At the LAK on r2SCAN geometries level, Zr-doped InGaZnO4 (R3m, 6.25% of In sites, 7.7×10²⁰ cm⁻³) (crystal with Ga and Zn in separate layers, periodic array of neutral dopants, at the undoped r2SCAN lattice, no spin-orbit coupling) (remark: not checked against measurements) shows a mean energy of the second-lowest Zr d level in the conduction band (above the valence band edge) of 5.06 eV, a bottom of the second-lowest Zr d level in the conduction band (above the valence band edge) of 4.82 eV, a top of the second-lowest Zr d level in the conduction band (above the valence band edge) of 5.37 eV, a filling of the second-lowest Zr d level in the conduction band of 0.0 % and a share on Zr of the second-lowest Zr d level in the conduction band of 62 %.
At the TASK on r2SCAN geometries level, C2/m β-Ga2O3 with 8.33% Zr-for-Ga substitution (3.2×10²¹ dopants per cm³) (periodic array of neutral dopants, site beside 6 O, at the undoped r2SCAN lattice, no spin-orbit coupling) (remark: not checked against measurements; dopant states pin the Fermi level, so the carrier count is an estimate) shows a mean energy of the second-lowest Zr d level in the conduction band (above the valence band edge) of 6.29 eV, a bottom of the second-lowest Zr d level in the conduction band (above the valence band edge) of 5.95 eV, a top of the second-lowest Zr d level in the conduction band (above the valence band edge) of 6.62 eV, a filling of the second-lowest Zr d level in the conduction band of 0.0 % and a share on Zr of the second-lowest Zr d level in the conduction band of 71 %.